First-principles data

InGa3As2SbP (Pm), 1 + 1 superlattice by PET-OMAD-S (machine-learned potential) -> isotropic shear modulus μ (Hill approximation) 31.11 GPa, E_VRH 79.37 GPa, ω_max(Γ) of the simulation cell 306.2 cm⁻¹
ZnSiO3 (C2/m) by revPBE -> electron effective mass m* 0.31 m₀
MnP (Pnma) by GGA-PBEsol -> E_f -0.7 eV atom⁻¹ [observed: formation enthalpy -23 kcal/mol (298 K)]
SbSn (No. 191), superlattice with a 2 + 2 repeat by GGA-PBEsol -> density of electronic states g(E) within roughly 0.4 eV on either side of the Fermi level 0.546 states/eV per atom
S2Sn, two-dimensional crystal by LDA -> E_vac − E_CBM 5.4 eV
Cs2Cd2Br3Cl3 (R-3m), 1 + 1 superlattice by PBEsol+D3(BJ) (remark: doubtful: it includes the strain energy of another functional's geometry) -> E_f -1.6 eV atom⁻¹
BiGeS4Sb, two-dimensional crystal by rev-vdW-DF2 (remark: doubtful) -> ionization potential (IP) 6.3 eV
SSeZn2 (No. 156), superlattice with a 4 + 4 repeat by PBE0 -> theoretical bandgap energy 3.0 eV